{"compound": "AlH(CH3)* fragmentation step giving AlH* + CH3* on an IrAl(110) slab with an Al/Ir mixed termination", "method": "RPBE//rev-vdW-DF2", "remark": "a bond is so stretched that an adsorbate may be little more than its pieces; the barrier may be far too high, as the path may not begin at the reactant's lowest pose; an earlier saddle may be higher", "activation barrier from the adsorbed reactant [eV]": 1.73}